crystal & space group & system & method & remark & log10 of the sulfur solubility (atoms per host atom) at 100 °C & log10 of the sulfur solubility (atoms per host atom) at 400 °C & log10 of the sulfur solubility (atoms per host atom) at 800 °C \\
\hline
Ta2N & P-31m & interstitial S, S takes a site of N and pushes that atom out, under 1 bar each of H2S and H2, if no compound forms & r²SCAN & not checked against measurements; the lowest interstitial has a host atom off its site, which may take a high barrier to reach; in the undisturbed crystal it would dissolve less, bind to vacancies more strongly and perhaps move faster & -43.2 & -25.4 & -17.0 \\
Al & Fm$\bar{3}$m & S at a vacancy trap site, equilibrium vacancies, 1 bar H$_{2}$S + 1 bar H$_{2}$, compound formation excluded & r²SCAN & not checked against measurements & -14.1 & -8.2 & -5.3 \\